First-principles data

We ran PET-MAD-S 1.6 (machine-learned potential) on ordered InP₀.₅Sb₀.₅ in P4/mmm and found that its lowest optical phonon frequency at Γ (imaginary shown as negative) is -59.79 cm⁻¹.
We ran LDA on PbNi2O3 in Cmmm and found that its density of states N(E) averaged over approximately EF ± 0.2 eV is 0.817 states/eV per atom and its highest spin moment of any atom is 0.000 Bohr magnetons.
When ScCd4 in I4/m is calculated with AM05, the density of states at the Fermi energy is 0.511 states/eV per atom.
When Ru₂SrPbO₆ in Imm2 is calculated with PBE, the magnetic moment per atom is 0.37 μB per atom.
We ran PBEsol on Zn₂Ti in P6₃/mmc (at the lattice parameters of MgZn₂) (remark: doubtful) and found that its density of states N(E) averaged over approximately EF ± 0.4 eV is 1.161 states/eV per atom.
When ZrSnSr₂O₆ in Fm3̄m is calculated with r2SCAN, the volume is 13.8 Å3/atom.
We ran LDA on ordered Pt₂Ge₀.₅Si₀.₅ in Pmc2₁ (remark: doubtful: it includes the strain energy of another functional's geometry) and found that its ΔEf is -0.50 eV atom⁻¹.
When Co₉Fe in P6̄m2 (+4.5% uniaxial deformation along [11̄00]) is calculated with MEAM (force field), the strain energy is 14.96 meV atom⁻¹ and the uniaxial stress (+ tensile, − compressive) is 9.374 GPa.